Within HSE06 on r2SCAN+rVV10 geometries, polar Pca2₁ ZrO2 containing Sc on 12.5% of cation sites together with compensating O-site vacancies on 3.12% of O sites ((001) film at 0% biaxial strain, one quasi-random Zr28Sc4O62 cell, uniform polarization reversal with oxygen crossing the cation planes, through Pbcm) is found to have a computed Eg (at the transition state) of 4.64 eV.